First-principles data

Crystal & Case & Functional & Remark & ¹⁷O quadrupolar coupling constant C_Q [MHz] \\
\hline
amorphous InGaZnO4 quenched at 3 K/ps & O atom (bonded to 2 In and 1 Ga; 3.52 Å from the defect) at interstitial H (charge +1; as a hydroxyl; nearest metals Zn at 2.6 Å, Ga at 2.6 Å, Zn at 2.7 Å, In at 2.8 Å and In at 3.2 Å) & LAK on r²SCAN geometries & such values missed their lab check; a learned potential made the glass; includes a lasting rearrangement of the glass & 4.17 \\